DFT results

DFT (LDA) predicts that Ba2 Bi1 S6 Sb1 (Fm-3m) has a computed energy band gap of 0.00 eV. r²SCAN+rVV10 predicts that Ta4WMo3N8 (C2/m) has a density of electronic states g(E) within roughly 0.4 eV on either side of the Fermi level of 0.382 states/eV per atom. DFT (PBE) predicts that wurtzite ZnO (P63mc) has a C33 of 196.6 GPa, a C44 of 36.95 GPa, a ν_H of 0.356, an isotropic aggregate V_P of 5.814 km/s, a speed of sound (shear waves, polycrystal) of 2.748 km/s and a Debye temperature (elastic) of 397.6 K. Experimentally, it has a C33 of 210.9 GPa (single crystal), a C44 of 42.5 GPa (hexagonal (6mm), single crystal), a Poisson's ratio of 0.358 (single crystal), a longitudinal speed of sound of 6.4 km/s (zincite), a transverse speed of sound of 2.84 km/s (293 K) and a Debye temperature of 415 K. PET-OMat-S (machine-learned potential) predicts that C3 W2 Zr2 (R3m) has a lowest ω_opt(Γ) (< 0 if imaginary) of 60.26 cm^-1.